Calculated properties

Compound & Symmetry & System & measured & Functional & Remark & Calculated band gap [eV] \\
\hline
Ru$_{2}$ZrSi$_{2}$ & I4/mmm & (100)-oriented surface, film thickness 4.1 Å & - & PBEsol & - & 0.00 \\
In$_{6}$YLa$_{5}$ & Immm & (010)-oriented surface, film thickness 7.7 Å & - & HSE06 & - & 0.00 \\
AgSbF$_{4}$ & P4/mmm & - & - & PBEsol+D3(BJ) & - & 1.67 \\
NbTi$_{8}$ & I4/mmm & (001)-oriented surface, film thickness 6.0 Å & - & HSE06 & - & 0.00 \\
Nb2MoSi2 & P4/mbm & - & - & HISS & - & 0.00 \\
Pt$_{2}$Ta & I4/mmm & (001)-oriented surface, film thickness 12.6 Å & - & HSEsol & - & 0.00 \\
AgIn5Sb & I4mm & (100) surface, 8.2 Å film & - & HSE12s & - & 0.00 \\
In$_{3}$Au$_{4}$Pd$_{2}$ & C2/c & (001)-oriented surface, film thickness 10.2 Å & - & PBEsol & - & 0.00 \\
LaY4Se5 & R-3m & - & - & HSE06 & - & 0.00 \\
NiTa$_{8}$ & I4/mmm & (110)-oriented surface, film thickness 13.5 Å & - & WC & - & 0.00 \\
Ru$_{2}$CaC$_{2}$ & I4/mmm & (100)-oriented surface, film thickness 7.5 Å & - & PBEsol & - & 0.00 \\
Al$_{2}$Fe$_{3}$Si & P6$_{3}$/mmc & (10$\bar{1}$0)-oriented surface, film thickness 8.3 Å & - & HISS & - & 0.00 \\
SnSrLi$_{2}$Se$_{4}$ & I$\bar{4}$2m & (100)-oriented surface, film thickness 3.5 Å & - & HSE06 & - & 2.80 \\
Y$_{3}$Te$_{2}$Se & I4/mmm & - & - & PBEsol & - & 0.00 \\
Ga$_{3}$In$_{3}$PAs$_{5}$ & R3 & - & - & HSE06 & doubtful & 0.55 \\
HfO & P-62m & - & - & r²SCAN & - & 0.00 \\
Al$_{3}$InP$_{4}$ & Cm & (010)-oriented surface, film thickness 3.9 Å & - & LDA & - & 2.10 \\
rock-salt yttrium nitride & Fm$\bar{3}$m & - & band gap = 1.5 eV & PBEsol+SOC & doubtful: the gap is so narrow that the bands may be crossed or inverted & 0.09 \\
Au2In & Cmc21 & (100) surface, 8.8 Å film & - & HSE06 & - & 0.00 \\
InPdSr & P$\bar{6}$2m & - & - & PBEsol & - & 0.00 \\
BiPd$_{2}$ & P$\bar{6}$2m & - & BiPd2 (phase not stated): band gap = 0 eV (a metal, no gap) & HSEsol & - & 0.00 \\
Zn$_{3}$AuPd$_{5}$Mg$_{3}$ & Imm2 & - & - & HSE06 & - & 0.00 \\
Zr2TaC2N & P3m1 & (11-20) surface, 6.5 Å film & - & HSE06 & - & 0.00 \\
hexagonal cobalt(II) sulfide & - & - & - & PBEsol+DMFT & - & 0.00 \\
Au$_{2}$BrI & P4$_{2}$cm & atomically thin sheet, number of layers: 4 & - & HISS & - & 1.43 \\
phosphonium bromide & P4/nmm & - & - & PBEsol+D3(BJ) & - & 4.23 \\
Mo$_{2}$WNb & Immm & (100)-oriented surface, film thickness 7.9 Å & - & HISS & - & 0.00 \\
zinc telluride & P$\bar{1}$ & - & ZnTe (F-43m): band gap = 2.26 eV (298 K) & r²SCANh & - & 2.16 \\
Mo$_{3}$S$_{4}$Te$_{2}$ & Cm & - & - & optB86b-vdW & - & 0.70 \\
dicalcium aluminate & Ima2 & - & - & HSE06 & - & 5.31 \\
IrPTe & P2$_{1}$3 & (001)-oriented surface, film thickness 15.1 Å & - & HSE06 & - & 0.91 \\
LaFe2Si & - & (11-20) film, about 8 Å thick (on the ordered crystal's own axes) & - & r²SCAN & - & 0.00 \\